First-principles data

| Compound | Space group | System | Functional | Remark | Result |
|---|---|---|---|---|---|
| atomic hydrogen adsorbed as a layer on Si/Ti-terminated Ti$_5$Si$_3$(0001) | - | 1.44 nm² cell | rev-vdW-DF2 | not checked against measurements; lies above a mixture of thinner and denser layers in rev-vdW-DF2 | average formation energy per adsorbate with respect to H$_2$ gas, 8.3 adsorbates/nm² -0.58 eV; average formation energy per adsorbate with respect to H$_2$ gas, 12.5 adsorbates/nm² -0.44 eV |
| gaseous La(OH) | - | name: hydroxolanthanum | ωB97X-D3(BJ) | - | Hirshfeld partial charge on lanthanum 0.28 e; Hirshfeld (stockholder) charge of coordinated OH -0.29 e |
| 3C-SiC:In (F-43m, [In] = 1.5×10²¹ cm⁻³, 3.12% of Si sites) | - | periodic array of neutral dopants, at the undoped r2SCAN lattice, no spin-orbit coupling | HSE06 on r2SCAN geometries | not checked against measurements; its carriers are neither clearly free nor bound; the valence band edge is ill-defined | computed center of gravity of the minority-spin in-gap impurity band relative to the valence-band maximum 0.29 eV; computed E$_{bottom}$(in-gap impurity band, minority spin) − E$_{VBM}$ 0.11 eV; computed upper edge of the minority-spin impurity band in the gap, measured from the valence band maximum 0.39 eV; minority-spin in-gap impurity band filling 50 %; In character of the minority-spin in-gap impurity band 13 %; weight of the minority-spin in-gap impurity band on the neighbors of In 31 % |
| the reaction MoO2I2* → MoOI2* + O* on Mo(110) | - | - | r2SCAN+rVV10//rev-vdW-DF2 | the same calculation in rev-vdW-DF2 missed its lab check; it probably has a faster way to split | activation energy from the adsorbed reactant 0.45 eV; apparent activation barrier, referenced to the gas-phase reactant -6.55 eV |
| oxygen vacancy defect in a monoclinic-phase HfO$_2$(010) capacitor with top and bottom TiN(001) electrodes and 3.7 more oxygen atoms per nm² | - | 7.0 Å from the electrode's outer plane at interface 2, in the monoclinic HfO2, at a site bonded to 4 Hf, 9.4×10¹³ per cm² | DFT-HSE06 | one site in one model; the defect moves or rebonds away from this site; includes another atom's leaving its site; only metastable here; includes a wider rearrangement of the stack; not checked against measurements | defect formation energy at the electrode Fermi level, referenced to O$_2$ molecules 6.39 eV; gettering energy of this site's O into the electrode on an inner N site, the N moving towards the interface or into it (negative if exothermic) 7.42 eV; E$_{scav}$(O), this site → pre-existing V_N in the electrode (negative = exothermic) 2.59 eV; reaction energy for moving this site's oxygen atom to the nearer interface (negative = exothermic) 4.15 eV |
| ordered Hf$_{0.5}$Zr$_{0.5}$O$_2$ | Pc | H$_{\mathrm{i}}$, polar orthorhombic phase, Hf and Zr in alternate (001) planes, charge 0, spin 1/2, about C1 symmetry, nucleus: O with 2 Zr at 2.12 to 2.29 Å and 2 Hf at 2.13 to 2.20 Å, 2.29 Å from the atom with the most spin | r2SCAN on HSE06 geometries | this charge is never the stable one; in a test radical the isotropic part was over 25% off the all-electron value | isotropic ¹⁷O hyperfine constant A$_{iso}$ -8.99 MHz; anisotropic part b of the ¹⁷O hyperfine interaction (A∥ = a$_{iso}$ + 2b) -3.11 MHz |
| bare Ru(0001) | - | bis(ethylcyclopentadienyl)ruthenium adsorbed on a full inhibitor layer of pentanenitrile (bound by BuCN → C5H8N* + ½ H2; 2.5 per nm²), less one molecule per cell,, 1.57 nm² cell | transition-state theory on rev-vdW-DF2//r2SCAN+rVV10 | not checked against measurements; with estimated vibrations | molecular desorption activation energy from the local Arrhenius slope at 250 °C 1.01 eV; log10 of the rate constant for non-dissociative desorption in s⁻¹ at 150 °C 6.4; log10 of the rate constant for non-dissociative desorption in s⁻¹ at 250 °C 8.8; log10 of the rate constant for non-dissociative desorption in s⁻¹ at 350 °C 10.3 |
| hydroxylated α-Al2O3(0001), with 15.3 bridging OH per nm² | - | C atom (bonded to 3 H and Ga; one of 3 alike) of intact adsorbed GaMe3, coverage 0.73 per nm² | HSE06 ΔSCF on r2SCAN+rVV10 geometries | its lab check passed, but had no case like this | C 1s XPS peak position on a binding-energy scale zeroed at the adsorbate-free surface's vacuum level and calibrated with one measured line 288.00 eV |
| SiC | P63mc | 4H polytype, in compression along [2-1-10], other stresses relaxed | DFT-r2SCAN | - | smallest eigenvalue ρv² of the acoustic tensor under 12% compressive strain 74.3 GPa; smallest eigenvalue ρv² of the acoustic tensor under 16% compressive strain 20.8 GPa |
| gallium(III) nitride (GaN) | - | Li$_{\mathrm{Ga}}$–V$_{\mathrm{N}}$, net spin 0 μB at charge +1 and 1 μB at charge 0 | DFT-r2SCAN | one charge is never the lowest (negative U); this method missed its lab check | trap level E$_t$ − E$_v$ (1+/0) 0.76 eV; donor ionization energy (1+/0) 1.60 eV |
| the gas-phase ligand exchange TaF5 + BCl3 → TaClF4 + BCl2F | - | - | transition-state theory with Eckart tunneling on CCSD(T)//ωB97X-D3(BJ) | not checked against measurements; overstated, as the saddle lies below the reactants; its basis overbinds saddles with such heavy atoms, so the barrier is probably too low | log₁₀[k$_∞$(100 °C)/(cm³ molec⁻¹ s⁻¹)] -11.1; log₁₀[k$_∞$(200 °C)/(cm³ molec⁻¹ s⁻¹)] -11.9; log₁₀[k$_∞$(300 °C)/(cm³ molec⁻¹ s⁻¹)] -12.3; log₁₀[k$_∞$(400 °C)/(cm³ molec⁻¹ s⁻¹)] -12.6 |
| non-crystalline In-Ga oxide of metal composition In:Ga = 1:2 | - | metal atom (of those within 4 Å) whose 1s level changes most at interstitial H (charge +1) | r2SCAN ΔSCF | not checked against measurements; a learned potential made the glass; some sites include a lasting rearrangement of the glass | intersite spread in the chemical shift of the Ga 2p photoelectron binding energy (1σ, restricted to the 7 sites where that atom is Ga) 0.24 eV |